Calculated properties

ZrTiN<sub>2</sub> [R-3m], Pb<sub>Ti</sub>, 1 out of 7; GGA-PBEsol; DOS within ~0.4 eV of E<sub>F</sub> 0.373 states/eV per atom